First-principles data

Calculations on Mg₂Pb₃S₅ in No. 166 (under uniaxial strain of +2% in the [1-100] direction, other dimensions fixed) with PBEsol0 yield a calculated minimum direct band gap of 1.798 eV, an elastic strain energy of 2.791 meV atom⁻¹ and an applied uniaxial stress (σ > 0 for tension) of 1.965 GPa.
With TPSS, we obtain for CsNaO in P4/nmm an effective mass of electrons of 0.39 m_e.
With HSE06, we obtain for AgSn2 in Fm-3m (on the lattice of CuSn2) (remark: doubtful) a density of states within about 0.2 eV of the Fermi energy of 0.426 states/eV per atom and a Fermi velocity averaged over the Fermi surface of 12.06 10⁵ m/s.
With rev-vdW-DF2, we obtain for Ba₂CuAgO₃ in No. 8 a V/N of 21.8 Å3/atom.
Calculations on Cr₂S₃Se in No. 156 with rVV10 (remark: doubtful: the gap is so narrow that the bands may be crossed or inverted) yield a calculated VBM–CBM gap of 0.12 eV.
With HSE06, we obtain for Zn₄Te₃Se in No. 8 an enthalpy of formation of -0.55 eV/atom.
With PBEsol+SOC, we obtain for Gd₃ScO in No. 221 ((001)-plane biaxial strain: +1.2%) (remark: not the ground state) a net spin moment of 4.30 Bohr magnetons per atom.
With HSE03, we obtain for VNiGa in No. 107 a V/N of 12.4 Å3/atom.
Calculations on MgTiCuZn in No. 216 (under 20 GPa pressure) with PBEsol (remark: without LO-TO splitting) yield a highest Γ-point phonon frequency of 359 cm⁻¹.
Calculations on PdSbAs in No. 31 ((001)-plane biaxial strain: +1.6%) with HISS yield a density of states within about 0.2 eV of the Fermi energy of 0.251 states/eV per atom, an elastic strain energy of 7.456 meV atom⁻¹ and an average in-plane stress (tensile positive) of 3.432 GPa.
With revPBE0, we obtain for Na₂YSbTe₄ in No. 10 a calculated VBM–CBM gap of 2.06 eV.
Calculations on SrLi₂SiTe₄ in No. 121 ((001)-plane biaxial strain: +0.8%) with HSE06 yield a V/N of 30.2 Å3/atom.
Calculations on SeO₂ in No. 26 (+1% [010] uniaxial strain) with TASK yield a calculated minimum direct band gap of 5.006 eV.
With PET-OMat-S (machine-learned potential), we obtain for Rh₅CuAl₄ in No. 123 a G_VRH of 95.86 GPa, an aggregate Young's modulus Y (VRH) of 245.8 GPa, a single-crystal elastic constant C11 of 296.8 GPa, a single-crystal elastic constant C12 of 136.6 GPa, a single-crystal elastic constant C13 of 132.7 GPa and a single-crystal elastic constant C33 of 292.3 GPa.
With GW (G0W0 from r²SCAN), we obtain for LaSeCl in Pnma (on the lattice of LaTeCl) a calculated minimum direct band gap of 3.241 eV.
Calculations on Ni₆SiGa in No. 123 with r²SCAN yield an enthalpy of formation of -0.36 eV/atom.